Computed values

ωB97M-V//r2SCAN+rVV10 run on OH-terminated amorphous Al2O3 (7.2 OH nm⁻²), reaction C4H11O3Si* + H* → C4H10 + H2O3Si* at a full inhibitor layer of butyltrihydroxysilane (bound by Si(nBu)(OH)3 + OH* → SiC4H11O3* + H2O; 3.6 per nm²), 1.11 nm² cell (remark: r2SCAN+rVV10 missed its lab check on layers' densities and losses; a higher saddle may lie on the way; one patch of a glass that a learned potential made; the slab has a lower form) finished: E_a = 2.11 eV